Computed values

r²SCAN+rVV10 gives Sn2(PO4)Cl (#40) a V_avg (vs. Li, lower cutoff 1.5 V) of 2.52 V, a capacity for lithium uptake on discharge to 1.5 V of 291 mAh/g, a volume expansion on discharge to 1.5 V vs. Li metal of 29 % and a theoretical Sn redox share of the capacity, assuming full reduction of 100 %.
r²SCAN+rVV10 gives CaBi(AsO4)Cl2 (#2) a V_avg (vs. Li, lower cutoff 1.5 V) of 2.37 V, a capacity for lithium uptake on discharge to 1.5 V of 248 mAh/g, a volume expansion on discharge to 1.5 V vs. Li metal of 15 % and a theoretical Bi redox share of the capacity, assuming full reduction of 71 %.
r²SCAN+U gives the manganese aluminum fluoride MnAlF7 (#20) a V_avg (vs. Li, lower cutoff 1.5 V) of 3.38 V, a capacity for lithium uptake on discharge to 1.5 V of 499 mAh/g and a volume expansion on discharge to 1.5 V vs. Li metal of 31 %.
r2SCAN gives MnHfF8 (P42/mmc) a V_avg (vs. Li, lower cutoff 1.5 V) of 3.23 V, a capacity for lithium uptake on discharge to 1.5 V of 278 mAh/g and a volume expansion on discharge to 1.5 V vs. Li metal of -10 %.
r²SCAN+rVV10 predicts that Ca2Bi2SiO4(PO4)2 (#1) has a V_avg (vs. Li, lower cutoff 1.5 V) of 2.52 V, a capacity for lithium uptake on discharge to 1.5 V of 206 mAh/g, a volume expansion on discharge to 1.5 V vs. Li metal of 19 % and a theoretical Bi redox share of the capacity, assuming full reduction of 100 %.
r²SCAN+U gives Co2As2O7 (Cc) a V_avg (vs. Li, lower cutoff 1.5 V) of 2.75 V, a capacity for lithium uptake on discharge to 1.5 V of 371 mAh/g, a volume expansion on discharge to 1.5 V vs. Li metal of 30 % and a theoretical Co redox share of the capacity, assuming full reduction of 76 %.
r2SCAN gives Fe2P3O10Cl (#5) a V_avg (vs. Li, lower cutoff 1.5 V) of 2.73 V, a capacity for lithium uptake on discharge to 1.5 V of 569 mAh/g, a volume expansion on discharge to 1.5 V vs. Li metal of 3 % and a theoretical Fe redox share of the capacity, assuming full reduction of 71 %.
r²SCAN+rVV10 gives Sn4O(PO4)2 (I-42m) a V_avg (vs. Li, lower cutoff 1.5 V) of 2.51 V, a capacity for lithium uptake on discharge to 1.5 V of 262 mAh/g, a volume expansion on discharge to 1.5 V vs. Li metal of 18 % and a theoretical Sn redox share of the capacity, assuming full reduction of 100 %.
r2SCAN predicts that SnPO3Cl3 (#2) has a V_avg (vs. Li, lower cutoff 1.5 V) of 2.74 V, a capacity for lithium uptake on discharge to 1.5 V of 463 mAh/g, a volume expansion on discharge to 1.5 V vs. Li metal of -9 % and a theoretical Sn redox share of the capacity, assuming full reduction of 76 %.
r²SCAN+U gives Fe2Si2O7 (#12) a V_avg (vs. Li, lower cutoff 1.5 V) of 2.19 V, a capacity for lithium uptake on discharge to 1.5 V of 575 mAh/g, a volume expansion on discharge to 1.5 V vs. Li metal of 39 % and a theoretical Fe redox share of the capacity, assuming full reduction of 100 %.
r2SCAN gives the hafnium tin fluoride HfSnF8 (#65) a V_avg (vs. Li, lower cutoff 1.5 V) of 3.17 V, a capacity for lithium uptake on discharge to 1.5 V of 239 mAh/g and a volume expansion on discharge to 1.5 V vs. Li metal of 24 %.
r²SCAN+U gives FePO4 (#2) a V_avg (vs. Li, lower cutoff 1.5 V) of 2.70 V, a capacity for lithium uptake on discharge to 1.5 V of 533 mAh/g, a volume expansion on discharge to 1.5 V vs. Li metal of 13 % and a theoretical Fe redox share of the capacity, assuming full reduction of 100 %.